DFT results

Within r2SCAN, BiP$_{4}$O$_{12}$ (#15) is found to have a single-axis rms displacement u$_{rms}$ (Bi, 0 K) of 0.031 Å, a single-axis rms displacement u$_{rms}$ (P, 0 K) of 0.042 Å and a single-axis rms displacement u$_{rms}$ (O, 0 K) of 0.061 Å.

La$_{3}$TaO$_{7}$ (#2) was studied in r2SCAN, where its single-axis rms displacement u$_{rms}$ (La, 0 K) equals 0.033 Å, its single-axis rms displacement u$_{rms}$ (Ta, 0 K) equals 0.028 Å and its single-axis rms displacement u$_{rms}$ (O, 0 K) equals 0.059 Å.

Within r2SCAN, CeB$_{2}$C (#166) is found to have a single-axis rms displacement u$_{rms}$ (Ce, 0 K) of 0.031 Å, a single-axis rms displacement u$_{rms}$ (B, 0 K) of 0.057 Å and a single-axis rms displacement u$_{rms}$ (C, 0 K) of 0.055 Å.

Within r2SCAN+U, Ni$_{2}$MnSnO$_{6}$ (#146) is found to have a single-axis rms displacement u$_{rms}$ (Ni, 0 K) of 0.038 Å, a single-axis rms displacement u$_{rms}$ (Mn, 0 K) of 0.034 Å, a single-axis rms displacement u$_{rms}$ (Sn, 0 K) of 0.029 Å and a single-axis rms displacement u$_{rms}$ (O, 0 K) of 0.051 Å.

Within r2SCAN+rVV10, CrAsS3 (Pnma) is found to have a single-axis rms displacement u$_{rms}$ (Cr, 0 K) of 0.043 Å, a single-axis rms displacement u$_{rms}$ (As, 0 K) of 0.048 Å and a single-axis rms displacement u$_{rms}$ (S, 0 K) of 0.051 Å.

layered perovskite calcium pyroniobate (#4) was studied in r2SCAN, where its single-axis rms displacement u$_{rms}$ (Ca, 0 K) equals 0.050 Å, its single-axis rms displacement u$_{rms}$ (Nb, 0 K) equals 0.032 Å and its single-axis rms displacement u$_{rms}$ (O, 0 K) equals 0.057 Å.

sodium orthothioborate (#15) was studied in r2SCAN, where its single-axis rms displacement u$_{rms}$ (Na, 0 K) equals 0.086 Å, its single-axis rms displacement u$_{rms}$ (B, 0 K) equals 0.064 Å and its single-axis rms displacement u$_{rms}$ (S, 0 K) equals 0.059 Å.

Within r2SCAN, Bi$_{2}$W$_{3}$O$_{10}$(TeO$_{3}$)$_{2}$ (#15) is found to have a single-axis rms displacement u$_{rms}$ (Bi, 0 K) of 0.033 Å, a single-axis rms displacement u$_{rms}$ (W, 0 K) of 0.028 Å, a single-axis rms displacement u$_{rms}$ (Te, 0 K) of 0.035 Å and a single-axis rms displacement u$_{rms}$ (O, 0 K) of 0.060 Å.

Within r2SCAN, Ca$_{3}$Ga$_{4}$O$_{9}$ (#35) is found to have a single-axis rms displacement u$_{rms}$ (Ca, 0 K) of 0.050 Å, a single-axis rms displacement u$_{rms}$ (Ga, 0 K) of 0.038 Å and a single-axis rms displacement u$_{rms}$ (O, 0 K) of 0.058 Å.

Within r2SCAN+rVV10, potassium lead chloride (#14) is found to have a single-axis rms displacement u$_{rms}$ (K, 0 K) of 0.069 Å, a single-axis rms displacement u$_{rms}$ (Pb, 0 K) of 0.041 Å and a single-axis rms displacement u$_{rms}$ (Cl, 0 K) of 0.064 Å.

SrRhF6 (P-1) was studied in r2SCAN, where its single-axis rms displacement u$_{rms}$ (Sr, 0 K) equals 0.046 Å, its single-axis rms displacement u$_{rms}$ (Rh, 0 K) equals 0.035 Å and its single-axis rms displacement u$_{rms}$ (F, 0 K) equals 0.064 Å.

Within r2SCAN+rVV10, Al$_{2}$SiTe (#122) is found to have a single-axis rms displacement u$_{rms}$ (Al, 0 K) of 0.056 Å, a single-axis rms displacement u$_{rms}$ (Si, 0 K) of 0.053 Å and a single-axis rms displacement u$_{rms}$ (Te, 0 K) of 0.039 Å.

Within r2SCAN, beta-CdP2 (P43212) is found to have a single-axis rms displacement u$_{rms}$ (Cd, 0 K) of 0.044 Å and a single-axis rms displacement u$_{rms}$ (P, 0 K) of 0.050 Å.

Within r2SCAN+rVV10, K4BeP2 (R-3m) is found to have a single-axis rms displacement u$_{rms}$ (K, 0 K) of 0.070 Å, a single-axis rms displacement u$_{rms}$ (Be, 0 K) of 0.076 Å and a single-axis rms displacement u$_{rms}$ (P, 0 K) of 0.065 Å.

Within r2SCAN, calcium fluoride (#62) is found to have a single-axis rms displacement u$_{rms}$ (Ca, 0 K) of 0.048 Å and a single-axis rms displacement u$_{rms}$ (F, 0 K) of 0.063 Å.

Within r2SCAN+rVV10, Gd$_{2}$TeS$_{2}$ (#164) is found to have a single-axis rms displacement u$_{rms}$ (Gd, 0 K) of 0.036 Å, a single-axis rms displacement u$_{rms}$ (Te, 0 K) of 0.039 Å and a single-axis rms displacement u$_{rms}$ (S, 0 K) of 0.050 Å.

In$_{2}$CrS$_{4}$ (#74) was studied in r2SCAN, where its single-axis rms displacement u$_{rms}$ (In, 0 K) equals 0.041 Å, its single-axis rms displacement u$_{rms}$ (Cr, 0 K) equals 0.048 Å and its single-axis rms displacement u$_{rms}$ (S, 0 K) equals 0.052 Å.

Mg$_{14}$ZnCoO$_{16}$ (#123) was studied in r2SCAN+U, where its single-axis rms displacement u$_{rms}$ (Mg, 0 K) equals 0.047 Å, its single-axis rms displacement u$_{rms}$ (Zn, 0 K) equals 0.039 Å, its single-axis rms displacement u$_{rms}$ (Co, 0 K) equals 0.038 Å and its single-axis rms displacement u$_{rms}$ (O, 0 K) equals 0.051 Å.

BaBiPtO6 (P312) was studied in r2SCAN, where its single-axis rms displacement u$_{rms}$ (Ba, 0 K) equals 0.041 Å, its single-axis rms displacement u$_{rms}$ (Bi, 0 K) equals 0.032 Å, its single-axis rms displacement u$_{rms}$ (Pt, 0 K) equals 0.030 Å and its single-axis rms displacement u$_{rms}$ (O, 0 K) equals 0.062 Å.

CsYCdTe$_{3}$ (#63) was studied in r2SCAN+rVV10, where its single-axis rms displacement u$_{rms}$ (Cs, 0 K) equals 0.051 Å, its single-axis rms displacement u$_{rms}$ (Y, 0 K) equals 0.044 Å, its single-axis rms displacement u$_{rms}$ (Cd, 0 K) equals 0.046 Å and its single-axis rms displacement u$_{rms}$ (Te, 0 K) equals 0.042 Å.

InCr(BO$_{3}$)$_{2}$ (#148) was studied in r2SCAN+U, where its single-axis rms displacement u$_{rms}$ (In, 0 K) equals 0.032 Å, its single-axis rms displacement u$_{rms}$ (Cr, 0 K) equals 0.035 Å, its single-axis rms displacement u$_{rms}$ (B, 0 K) equals 0.050 Å and its single-axis rms displacement u$_{rms}$ (O, 0 K) equals 0.052 Å.

Cu$_{2}$FeSiS$_{4}$ (#31) was studied in r2SCAN, where its single-axis rms displacement u$_{rms}$ (Cu, 0 K) equals 0.052 Å, its single-axis rms displacement u$_{rms}$ (Fe, 0 K) equals 0.049 Å, its single-axis rms displacement u$_{rms}$ (Si, 0 K) equals 0.048 Å and its single-axis rms displacement u$_{rms}$ (S, 0 K) equals 0.049 Å.

Within r2SCAN, 2H-YCuO2 (P63/mmc) is found to have a single-axis rms displacement u$_{rms}$ (Y, 0 K) of 0.038 Å, a single-axis rms displacement u$_{rms}$ (Cu, 0 K) of 0.050 Å and a single-axis rms displacement u$_{rms}$ (O, 0 K) of 0.055 Å.

fangite (Tl$_{3}$AsS$_{4}$) was studied in r2SCAN+rVV10, where its single-axis rms displacement u$_{rms}$ (Tl, 0 K) equals 0.048 Å, its single-axis rms displacement u$_{rms}$ (As, 0 K) equals 0.044 Å and its single-axis rms displacement u$_{rms}$ (S, 0 K) equals 0.062 Å.

TaOF3 (Cmcm) was studied in r2SCAN+rVV10, where its single-axis rms displacement u$_{rms}$ (Ta, 0 K) equals 0.029 Å, its single-axis rms displacement u$_{rms}$ (O, 0 K) equals 0.059 Å and its single-axis rms displacement u$_{rms}$ (F, 0 K) equals 0.066 Å.

Within r2SCAN, HfFeRuSn (#216) is found to have a single-axis rms displacement u$_{rms}$ (Hf, 0 K) of 0.028 Å, a single-axis rms displacement u$_{rms}$ (Fe, 0 K) of 0.039 Å, a single-axis rms displacement u$_{rms}$ (Ru, 0 K) of 0.031 Å and a single-axis rms displacement u$_{rms}$ (Sn, 0 K) of 0.031 Å.

Within r2SCAN, Ba$_{2}$Sn (#62) is found to have a single-axis rms displacement u$_{rms}$ (Ba, 0 K) of 0.047 Å and a single-axis rms displacement u$_{rms}$ (Sn, 0 K) of 0.046 Å.

Within r2SCAN+rVV10, K$_{2}$SnAs$_{2}$S$_{6}$ (#147) is found to have a single-axis rms displacement u$_{rms}$ (K, 0 K) of 0.069 Å, a single-axis rms displacement u$_{rms}$ (Sn, 0 K) of 0.039 Å, a single-axis rms displacement u$_{rms}$ (As, 0 K) of 0.046 Å and a single-axis rms displacement u$_{rms}$ (S, 0 K) of 0.059 Å.

Within r2SCAN, Na$_{2}$TiO$_{3}$ (#15) is found to have a single-axis rms displacement u$_{rms}$ (Na, 0 K) of 0.062 Å, a single-axis rms displacement u$_{rms}$ (Ti, 0 K) of 0.040 Å and a single-axis rms displacement u$_{rms}$ (O, 0 K) of 0.058 Å.

Within r2SCAN, Sr$_{3}$In$_{2}$Ge$_{3}$O$_{12}$ garnet is found to have a single-axis rms displacement u$_{rms}$ (Sr, 0 K) of 0.038 Å, a single-axis rms displacement u$_{rms}$ (In, 0 K) of 0.033 Å, a single-axis rms displacement u$_{rms}$ (Ge, 0 K) of 0.034 Å and a single-axis rms displacement u$_{rms}$ (O, 0 K) of 0.055 Å.

Sr$_{2}$Pt$_{3}$O$_{8}$ (#166) was studied in r2SCAN, where its single-axis rms displacement u$_{rms}$ (Sr, 0 K) equals 0.038 Å, its single-axis rms displacement u$_{rms}$ (Pt, 0 K) equals 0.026 Å and its single-axis rms displacement u$_{rms}$ (O, 0 K) equals 0.052 Å.

Within r2SCAN+U, CuNi$_{9}$O$_{10}$ (#2) is found to have a single-axis rms displacement u$_{rms}$ (Cu, 0 K) of 0.038 Å, a single-axis rms displacement u$_{rms}$ (Ni, 0 K) of 0.038 Å and a single-axis rms displacement u$_{rms}$ (O, 0 K) of 0.054 Å.